BaAg2 (011) [Imma] covered by Be (0001) [P6_3/mmc]; r²SCAN+rVV10; work of separation per unit area 1.76 J m⁻²; shortest nearest-neighbour distance across the interface 2.28 Å; contact potential across the interface 3.12 eV
BaSnO3 (110) [Pm-3m] covered by SrN6 (011) [Fddd]; r²SCAN+rVV10; work of separation per unit area 1.34 J m⁻²; shortest nearest-neighbour distance across the interface 2.38 Å; interface dipole 0.00730 eV
In (101)/HfO2 (101) (tetragonal zirconia type) stack; r²SCAN+rVV10 with HSE06 band edges; n-type Schottky barrier 1.81 eV
Si0.46875Ge0.53125/Si0.5625Ge0.4375 (substrate: Si(001)); HSE06 with spin–orbit coupling; conduction band lineup (Si0.5625Ge0.4375 measured from Si0.46875Ge0.53125) -0.0398 eV; valence band lineup (Si0.46875Ge0.53125 measured from Si0.5625Ge0.4375) 0.0981 eV; calculated bandgap of Si0.46875Ge0.53125 0.758 eV; calculated bandgap of Si0.5625Ge0.4375 0.816 eV
stack of two InSiSe3 monolayers; r²SCAN+rVV10 (remark: this method failed a lab check: work of separation); separation energy per unit area 0.254 J m⁻²
BiGaO3 (001) [Pcca] covered by Ni2Si (001) [Pnma]; r²SCAN+rVV10 (remark: this method failed a lab check: work of separation); work of separation per unit area 1.77 J m⁻²
F-43m GaAs(110) on P42/mnm Bi2MgO6(110); r²SCAN+rVV10 with HSE06 band edges; valence band lineup (GaAs measured from Bi2MgO6) 1.74 eV; conduction band lineup (GaAs measured from Bi2MgO6) 1.98 eV
ordered Zr0.8Ti0.2N in No. 87; r²SCAN; ΔE_f -1.90 eV atom⁻¹